Within r²SCAN+rVV10//rev-vdW-DF2, CH<sub>3</sub>O* ⟶ HCHO* + H* at the Si-terminated (011) facet of PtSi (lattice constants b < a < c) (remark: not checked against measurements) is found to have an energy change of the surface reaction, each species adsorbed on its own of 0.03 eV. AlH(CH<sub>3</sub>)<sub>2</sub>F* → AlH(CH<sub>3</sub>)F* + CH<sub>3</sub>* on Al/Ir-terminated IrAl(110) was studied in rev-vdW-DF2 (remark: this method puts whole depositions too far uphill; a bond is so stretched that an adsorbate may be little more than its pieces), where its energy change of the surface reaction, each species adsorbed on its own equals -0.33 eV. Within r²SCAN+rVV10//rev-vdW-DF2, the RuO<sub>3</sub>(OH)* → RuO<sub>4</sub>* + H* step on ruthenium/silicon-terminated CsCl-type RuSi(110) (remark: this method puts whole depositions too far uphill) is found to have an energy change of the surface reaction, each species adsorbed on its own of 0.45 eV. Within HSE06-D3(BJ)//r²SCAN+rVV10, the reaction [C2H3O2]* + Ru(dmpd)2 → dmpd* + [C2H3O2]Ru(dmpd) (Ru(dmpd)2 = bis(2,4-dimethylpentadienyl)ruthenium) at a full inhibitor layer of acetic acid (bound by AcOH + OH* → C2H3O2* + H2O; 3.4 per nm²) on a-SiO<sub>2</sub> (4.1 OH/nm²) (surface cell area 1.45 nm²) (remark: not checked against measurements; one patch of a glass that a learned potential made; the by-product is still bonded; the slab has a lower form) is found to have a reaction energy from separated reactants to an intermediate with the byproduct still bound of 0.30 eV.